amorphous Si3N4 surface with 4.3 NH2 nm⁻² and 4.3 NH nm⁻², Si(NCO)4 adsorbed, lateral cell area: 1.16 nm² by transition-state theory on optB88-vdW//r2SCAN+rVV10 (remark: not checked against measurements; one patch of a glass that a learned potential made; the slab has a lower form) => Arrhenius E_des for intact molecular desorption at 250 °C 0.96 eV, lg(k_des/s⁻¹), molecular desorption, T = 150 °C 8.0, lg(k_des/s⁻¹), molecular desorption, T = 250 °C 10.2, lg(k_des/s⁻¹), molecular desorption, T = 350 °C 11.7, lg(k_des/s⁻¹), molecular desorption, T = 450 °C 12.7
bare TiN(100) surface, tris(methylcyclopentadienyl)yttrium adsorbed, lateral cell area: 1.16 nm² by transition-state theory on rev-vdW-DF2//r2SCAN+rVV10 (remark: not checked against measurements) => Arrhenius E_des for intact molecular desorption at 250 °C 0.83 eV, lg(k_des/s⁻¹), molecular desorption, T = 150 °C 8.0, lg(k_des/s⁻¹), molecular desorption, T = 250 °C 10.0, lg(k_des/s⁻¹), molecular desorption, T = 350 °C 11.2, lg(k_des/s⁻¹), molecular desorption, T = 450 °C 12.1
W(110) (clean surface), MoCl5 adsorbed on a full inhibitor layer of butanethiol (bound by BuSH → C4H9S* + ½ H2; 6.1 per nm²), less one molecule per cell,, lateral cell area: 1.48 nm² by transition-state theory on rev-vdW-DF2//r2SCAN+rVV10 (remark: not checked against measurements; it binds more strongly between the inhibitors; the adsorbed precursor is ionized, so this holds only at about one per cell; the reference layer relaxed to a lower form; with estimated vibrations) => Arrhenius E_des for intact molecular desorption at 400 °C 1.61 eV, lg(k_des/s⁻¹), molecular desorption, T = 250 °C 1.3, lg(k_des/s⁻¹), molecular desorption, T = 400 °C 4.8, lg(k_des/s⁻¹), molecular desorption, T = 550 °C 7.0
bare Cu(111), RuO4 adsorbed on a full inhibitor layer of octylphosphonic acid (bound by OctPO3H2 → PC8H18O3* + ½ H2; 5.4 per nm²), 1.48 nm² cell by transition-state theory on optB88-vdW//r2SCAN+rVV10 (remark: not checked against measurements; with estimated vibrations) => Arrhenius E_des for intact molecular desorption at 250 °C 0.33 eV, lg(k_des/s⁻¹), molecular desorption, T = 150 °C 11.4, lg(k_des/s⁻¹), molecular desorption, T = 250 °C 12.2, lg(k_des/s⁻¹), molecular desorption, T = 350 °C 12.7
amorphous MoO3 with 4.1 OH per nm² (a model of molybdenum's native oxide), tricarbonyl(trimethylenemethane)ruthenium adsorbed on a full inhibitor layer of aniline (bound by aniline + OH* → C6H6N* + H2O; 2.7 per nm²), 1.46 nm² cell by transition-state theory on optB88-vdW//r2SCAN+rVV10 (remark: not checked against measurements; one patch of a glass that a learned potential made; with estimated vibrations) => Arrhenius E_des for intact molecular desorption at 250 °C 0.91 eV, lg(k_des/s⁻¹), molecular desorption, T = 150 °C 6.6, lg(k_des/s⁻¹), molecular desorption, T = 250 °C 8.7, lg(k_des/s⁻¹), molecular desorption, T = 350 °C 10.1
a-Al2O3 surface covered with fluorine at 7.2 atoms/nm², MoCl5 adsorbed, lateral cell area: 1.11 nm² by transition-state theory on optB88-vdW//r2SCAN+rVV10 (remark: not checked against measurements; includes a rearrangement of the surface; one patch of a glass that a learned potential made; the adsorbed molecule has a nearly broken bond; the slab has a lower form) => Arrhenius E_des for intact molecular desorption at 250 °C 1.51 eV, lg(k_des/s⁻¹), molecular desorption, T = 150 °C -0.2, lg(k_des/s⁻¹), molecular desorption, T = 250 °C 3.2, lg(k_des/s⁻¹), molecular desorption, T = 350 °C 5.5, lg(k_des/s⁻¹), molecular desorption, T = 450 °C 7.2
amorphous WO3 with 4.1 OH per nm² (a model of tungsten's native oxide), H2O adsorbed on a full inhibitor layer of butylphosphonic acid (bound by BuPO3H2 + OH* → PC4H10O3* + H2O; 1.4 per nm²), 1.46 nm² cell by transition-state theory on HSE06-D3(BJ)//r2SCAN+rVV10 (remark: r2SCAN+rVV10 missed its lab check on layers' densities and losses; one patch of a glass that a learned potential made) => Arrhenius E_des for intact molecular desorption at 250 °C 0.51 eV, lg(k_des/s⁻¹), molecular desorption, T = 150 °C 10.4, lg(k_des/s⁻¹), molecular desorption, T = 250 °C 11.6, lg(k_des/s⁻¹), molecular desorption, T = 350 °C 12.3, lg(k_des/s⁻¹), molecular desorption, T = 450 °C 12.9
amorphous SiO2 with 4.1 OH per 100 Å² of surface, dicarbonyl(cyclopentadienyl)cobalt adsorbed on a full inhibitor layer of acetic acid (bound by AcOH + OH* → C2H3O2* + H2O; 3.4 per nm²), lateral cell area: 1.45 nm² by transition-state theory on ωB97M-V//r2SCAN+rVV10 (remark: not checked against measurements; one patch of a glass that a learned potential made; the slab has a lower form; with estimated vibrations) => Arrhenius E_des for intact molecular desorption at 250 °C 0.61 eV, lg(k_des/s⁻¹), molecular desorption, T = 150 °C 9.9, lg(k_des/s⁻¹), molecular desorption, T = 250 °C 11.3, lg(k_des/s⁻¹), molecular desorption, T = 350 °C 12.2
Mo(110) (clean surface), MoF6 adsorbed on a full inhibitor layer of bis(dimethylamino)dimethylsilane (bound by SiMe2(NMe2)2 → SiC6H17N2* + ½ H2; 2.0 per nm²), lateral cell area: 1.54 nm² by transition-state theory on optB88-vdW//r2SCAN+rVV10 (remark: not checked against measurements; the adsorbed precursor is ionized, so this holds only at about one per cell; with estimated vibrations) => Arrhenius E_des for intact molecular desorption at 400 °C 2.29 eV, lg(k_des/s⁻¹), molecular desorption, T = 250 °C -6.8, lg(k_des/s⁻¹), molecular desorption, T = 400 °C -1.9, lg(k_des/s⁻¹), molecular desorption, T = 550 °C 1.3
wurtzite CoO(0001) with 5.7 bridging OH per nm² (a model of cobalt's native oxide), MoO2Cl2 adsorbed on a full inhibitor layer of butylphosphonic acid (bound by BuPO3H2 → PC4H10O3* + H*; 2.8 per nm²), 1.40 nm² cell by transition-state theory on rev-vdW-DF2//r2SCAN+rVV10 (remark: not checked against measurements; this method nearly closes the oxide's gap; with estimated vibrations) => Arrhenius E_des for intact molecular desorption at 400 °C 0.91 eV, lg(k_des/s⁻¹), molecular desorption, T = 250 °C 10.2, lg(k_des/s⁻¹), molecular desorption, T = 400 °C 12.2
amorphous HfO2 with 6.7 OH per nm², HfCl4 adsorbed on a full inhibitor layer of 1,2-ethanedithiol (bound by ethanedithiol + OH* → C2H5S2* + H2O; 3.3 per nm²), 1.19 nm² cell by transition-state theory on rev-vdW-DF2//r2SCAN+rVV10 (remark: not checked against measurements; one patch of a glass that a learned potential made; with estimated vibrations) => Arrhenius E_des for intact molecular desorption at 250 °C 0.98 eV, lg(k_des/s⁻¹), molecular desorption, T = 150 °C 6.5, lg(k_des/s⁻¹), molecular desorption, T = 250 °C 8.8, lg(k_des/s⁻¹), molecular desorption, T = 350 °C 10.3
bare Pt(111), MoO2Cl2 adsorbed on a full inhibitor layer of pyridine (bound by pyridine → C5H4N* + ½ H2; 4.2 per nm²), less one molecule per cell,, 1.67 nm² cell by transition-state theory on rev-vdW-DF2//r2SCAN+rVV10 (remark: not checked against measurements; with estimated vibrations) => Arrhenius E_des for intact molecular desorption at 400 °C 1.13 eV, lg(k_des/s⁻¹), molecular desorption, T = 250 °C 6.5, lg(k_des/s⁻¹), molecular desorption, T = 400 °C 8.9, lg(k_des/s⁻¹), molecular desorption, T = 550 °C 10.5